Calculated properties

At the Boltzmann equation in r2SCAN level, CsZnSb2 (space group P21/c) (temperature: 300) shows a mean lattice thermal conductivity at 300 K by the Boltzmann equation in r2SCAN of 0.40 W/(m K), a lattice thermal conductivity in its worst direction at 300 K by the Boltzmann equation in r2SCAN of 0.26 W/(m K) and a ratio of the best direction's lattice thermal conductivity to the worst's at 300 K by the Boltzmann equation in r2SCAN of 2.16.
At the Boltzmann equation in r2SCAN+rVV10 level, B2BaS4 (space group P4/nbm) (temperature: 300) shows a mean lattice thermal conductivity at 300 K by the Boltzmann equation in r2SCAN of 8.68 W/(m K).
At the Boltzmann equation in r2SCAN level, BO3Rh (space group R-3c) (temperature: 300, grain: 20) shows a mean lattice thermal conductivity at 300 K by the Boltzmann equation in r2SCAN of 63.10 W/(m K) and a lattice thermal conductivity in r2SCAN at 300 K in grains of 20 nm of 11.7 W/(m K).
According to Boltzmann equation in r2SCAN, CdS4Sc2 thiospinel (temperature: 300, grain: 50) has a mean lattice thermal conductivity at 300 K by the Boltzmann equation in r2SCAN of 6.76 W/(m K) and a lattice thermal conductivity in r2SCAN at 300 K in grains of 50 nm of 2.9 W/(m K).